Calculated properties

rVV10 run on AuCu3-type ScPd3 finished: density of states within about 0.4 eV of the Fermi level = 0.717 states/eV per atom
WC run on SrIn5O8 [F-43m] finished: density of states within about 0.4 eV of the Fermi level = 0.090 states/eV per atom
DFT (PBEsol) run on FeNi2Ga [Fm-3m], spins up-up-down-down (remark: doubtful) finished: density of states within about 0.4 eV of the Fermi level = 1.058 states/eV per atom, energy relative to the parallel start = 80.17 meV per Fe atom
r2SCAN meta-GGA run on Sr2Ni2SnSi3 [Cm] finished: density of states within about 0.4 eV of the Fermi level = 0.418 states/eV per atom
DFT (PBEsol) run on MnBeSeTe [P3m1] finished: density of states within about 0.4 eV of the Fermi level = 0.531 states/eV per atom, spin polarisation near the Fermi level = -68.25 %, largest spin moment on one atom = 4.227 μB
optB88-vdW run on Sr3Rh7Cu2 [R-3m] finished: density of states within about 0.4 eV of the Fermi level = 1.189 states/eV per atom
r2SCAN meta-GGA run on TaMoNiAl9 [R3], at p = 5 GPa finished: density of states within about 0.4 eV of the Fermi level = 0.423 states/eV per atom
rev-vdW-DF2+SOC run on ReMo2PtTe8 [P2/m] finished: density of states within about 0.4 eV of the Fermi level = 0.783 states/eV per atom
rVV10 run on Hf2NbSnS8 [P2/m], +1% uniaxial strain parallel to [001] finished: density of states within about 0.4 eV of the Fermi level = 0.275 states/eV per atom, energy relative to the unstrained cell = 0.651 meV/atom, uniaxial stress, positive in tension = 1.009 GPa
HSE06 hybrid DFT run on Fe5In2Si [Fmmm] (remark: not the ground state) finished: density of states within about 0.4 eV of the Fermi level = 0.315 states/eV per atom, spin polarisation near the Fermi level = -31.59 %, largest spin moment on one atom = 3.039 μB
MS0 run on Ta2Mn2FeAl [Cmcm] finished: density of states within about 0.4 eV of the Fermi level = 0.644 states/eV per atom, spin polarisation near the Fermi level = 31.24 %, largest spin moment on one atom = 1.764 μB
HISS run on NiWS4 [P2/c] finished: density of states within about 0.4 eV of the Fermi level = 0.366 states/eV per atom